Simulation summary

monoclinic zirconium(IV) oxide, Cl_O–F_O center, charge +1, spin 1/2, on the O site with 3 Zr at a mean 2.09 Å and the O site with 3 Zr at a mean 2.09 Å, about C1 symmetry, nucleus: Zr with 7 O at 2.05 to 2.28 Å, 3.18 Å from the atom with the most spin
functional: hybrid DFT (HSE06)
remark: not checked against measurements
quadrupole coupling eQVzz/h of ⁹¹Zr: -10.1 MHz
field-gradient asymmetry η: 0.10